Computed values

When Mo substituting for Au in β-Ti3Au (Pm-3n) (25% Mo) is calculated with GGA-PBEsol, the near-Fermi-level density of states (DOS, window half-width ≈ 0.4 eV) is 1.253 states/eV per atom.
When a neutral C vacancy (site 2 of 3) in ZrTi7C4 (Pm) (36-atom cell) is calculated with r2SCAN+D3(BJ)-ATM, the near-Fermi-level density of states (DOS, window half-width ≈ 0.4 eV) is 0.675 states/eV per atom.
We ran r²SCAN on Ba6Al2Sb4SO17 (C2/m, No. 12) and found that its near-Fermi-level density of states (DOS, window half-width ≈ 0.4 eV) is 0.065 states/eV per atom.
When Sr2Rh2Ga3 (C2/m, No. 12) is calculated with HSE, the near-Fermi-level density of states (DOS, window half-width ≈ 0.4 eV) is 0.339 states/eV per atom.